transition-state theory on RPBE//r²SCAN+rVV10 predicts that the reaction O-Zr(NEtMe)3* + N2H4 → O-Zr(NEtMe)2(NHNH2)* + HNEtMe (co-reactant's ligand exchange; following O-H* + Zr(NEtMe)4 → O-Zr(NEtMe)3* + HNEtMe; the grafted Zr is bonded to one O and one OH of the surface) on SiO2(101) (α-cristobalite, 4.9 single silanols/nm²) (1.63 nm² supercell) (remark: r2SCAN+rVV10 missed its lab check on barriers; a barrierless path may exist; a higher saddle may lie on the way; a lower path may exist) has a log10 of the rate constant (s⁻¹) for reaction from the adsorbed state at 100 °C of 0.5, a log10 of the rate constant (s⁻¹) for reaction from the adsorbed state at 200 °C of 2.9, a log10 of the rate constant (s⁻¹) for reaction from the adsorbed state at 300 °C of 4.5 and a log10 of the rate constant (s⁻¹) for reaction from the adsorbed state at 400 °C of 5.7.
transition-state theory on HSE06-D3(BJ)//r²SCAN+rVV10 gives the reaction SnH3* → SnH2* + H* (decomposition of an adsorbed fragment; the group's H moves to a surface Ge atom that is bonded to its site, and its Sn atom bonds to a surface Ge atom that is bonded to its site) at neighbouring atoms of two dimers in one row (Ge-SnH3 and Ge-H) on Ge(001) 2×1 surface without co-adsorbates (2.56 nm² surface cell) (remark: r2SCAN+rVV10 missed its lab check on barriers; a state with two lone dangling bonds may have a lower, spin-polarized form) a log10 of the rate constant in s⁻¹ at 300 °C of 9.9, a log10 of the rate constant in s⁻¹ at 400 °C of 10.3 and a log10 of the rate constant in s⁻¹ at 500 °C of 10.5.